DFT results

We ran DFT-PBE on the (001) surface plane of B1 indium(III) nitride (11.8-Å-thick slab) and found that its surface formation energy is 0.74 J m-2.
We ran DFT-PBEsol on the (100) surface plane of BaAl4 [I4/mmm] (9.0-Å-thick slab) and found that its surface formation energy is 0.91 J m-2.
We ran PET-OMat-S (machine-learned potential) on the (010) surface plane of Sb4S3Te3 [C2/m] (8.2-Å-thick slab) and found that its surface formation energy is 0.11 J m-2.
We ran DFT-PBEsol on the (001) surface plane of layered perovskite Sr2VO4 (12.6-Å-thick slab) and found that its surface formation energy is 0.67 J m-2.
When the (10-10) surface plane of Re2N [P6_3/mmc] (7.4-Å-thick slab) is calculated with DFT-PBE, the surface formation energy is 1.97 J m-2.
We ran MACE-MPA-0 (machine-learned potential) on the (11-20) surface of WMo2C3 [P-6m2] (8.6 Å film) and found that its surface formation energy is 3.55 J m-2.
When the (0001) surface plane of C40 niobium disilicide (4.4-Å-thick slab) is calculated with DFT-PBEsol, the surface formation energy is 2.36 J m-2.
When the (100) surface of tetragonal SrHfO3 [I4/mcm] (11.4 Å film) is calculated with WC (remark: doubtful: it includes the strain energy of another functional's geometry), the surface formation energy is 1.30 J m-2.
When the (010) surface of TaNbAsP [Imm2] (6.8 Å film) is calculated with DFT-r2SCAN, the surface formation energy is 2.56 J m-2.
We ran DFT-r2SCAN on the (010) surface plane of HfNbN2 [C2/m] (7.7-Å-thick slab) (remark: doubtful: it includes the strain energy of another functional's geometry) and found that its surface formation energy is 2.59 J m-2.
In experiments on CdO (Fm-3m), the mean surface energy is 0.5 J/m² (rough surface enthalpy from heat of dissolution of powder, heat of solution calorimetry). When the (11-20) surface plane of wurtzite cadmium(II) oxide [P6_3mc] (3.6-Å-thick slab) is calculated with DFT-PBEsol, the surface formation energy is 0.75 J m-2.
When the (11-20) surface of Zr2IrAuSn2 [R3m] (4.5 Å film) is calculated with r²SCAN+D3(BJ)-ATM, the surface formation energy is 1.80 J m-2.
We ran DFT (LDA) on the (001) surface of Ni3Sn4 [C2/m] (14.9 Å film) and found that its surface formation energy is 1.17 J m-2.
When the (11-20) surface plane of NiAuSn2 [P-3m1] (8.4-Å-thick slab) is calculated with DFT (LDA) (remark: doubtful: it includes the strain energy of another functional's geometry), the surface formation energy is 1.19 J m-2.
We ran DFT-PBEsol on the (100) surface of CsAg3S2 [C2/m] (14.6 Å film) and found that its surface formation energy is 0.48 J m-2.
We ran PET-OMAD-S (machine-learned potential) on the (11-20) surface of Zn2STe [R3m] (8.1 Å film) and found that its surface formation energy is 0.25 J m-2.